PET-MAD-S 1.6+D3(BJ) (machine-learned potential) predicts that a sheet of HfSTe (+1.5% biaxial strain in its plane) has a frequency of the lowest Γ-point optical mode (negative values denote imaginary frequencies) of 67.52 1/cm.
PBE+U predicts that rhombohedral Fe12GdC6 (R-3m, no. 166) has a largest local spin magnetic moment μ_spin of 6.890 Bohr magnetons.
PBE predicts that zincblende GaAs (F-43m, no. 216) (at 4 GPa) has a lattice parameter along the a axis of 5.662 Å, a mass per unit volume of 5.293 g/cm³, an average nearest-neighbor distance of 2.452 Å and an average Ga-site bond length (4 nearest neighbors) of 2.452 Å. In the lab, GaAs (F-43m) shows a = 5.65 Å (unstrained). In the lab, GaAs (zincblende, F-43m) at ambient pressure shows a density of 5.31 g/cm³ (300 K).
PBEsol gives SnSi5C6 (Pm) (+0.75% biaxial strain in the (001) plane) a d_max from C to its first coordination shell of 2.137 Å.
CHGNet 0.3.0 (machine-learned potential) gives monoclinic Ga8P3As5 (P2, no. 3) a cell volume per atom of 22.5 A^3/atom.
HSE06 predicts that trigonal GaAlIn2As4 (P3m1, no. 156) (at 6 GPa) has a computed bandgap energy of 1.23 eV.
PBE gives hexagonal diamond Si (P63/mmc) a θ_D from elastic constants of 626.8 K. When Si (diamond, Fd-3m) is measured, the Debye temperature is 625 K (mean value).
PBE gives tetragonal Bi2GaTl (P4/mmm, no. 123) (on the lattice of TlInBi2) (remark: doubtful: the k-mesh, or the interpolation on it, may be too coarse) a near-Fermi-level density of states (DOS, window half-width ≈ 0.2 eV) of 0.511 states/eV per atom and an average band velocity magnitude at E_F of 6.618 10⁵ m/s.
PBEsol predicts that defect stannite Ga2ZnS4 has a frequency of the lowest Γ-point optical mode (negative values denote imaginary frequencies) of 101.5 1/cm, a mean clamped-ion dielectric constant of 6.294 and a directionally averaged long-wavelength refractive index of 2.509.
SCAN predicts that YGa3InN5 (Imm2) has a cell volume per atom of 11.1 A^3/atom.
r2SCAN predicts that triclinic NiLa5Sb3O16 (P-1, no. 2) has a largest local spin magnetic moment μ_spin of 1.680 Bohr magnetons.
r2SCAN predicts that tetragonal Zr2PbBaO6 (P4/mmm, no. 123) has an electron effective mass m* of 0.88 m_e.
MACE-MPA-0 (machine-learned potential) predicts that trigonal NiCoRuSi6 (P3m1, no. 156) (+3% biaxial strain in the (0001) plane, other dimensions held) has a strain-induced change in total energy of 24.14 meV atom⁻¹ and an average in-plane stress (tensile positive) of 8.640 GPa.
PET-OMAD-S (machine-learned potential) gives orthorhombic Na2KCl3 (Immm, no. 71) (+2% uniaxial strain along [100]) a cell volume per atom of 25.2 A^3/atom.
PBE+D3(BJ) predicts that trigonal MoTaSe4 (P-3m1, no. 164) (-0.75% biaxial strain in the (0001) plane) has a cell volume per atom of 20.3 A^3/atom.
HSE03 predicts that rhombohedral InSc2BN4 (R-3m, no. 166) has a computed bandgap energy of 2.24 eV.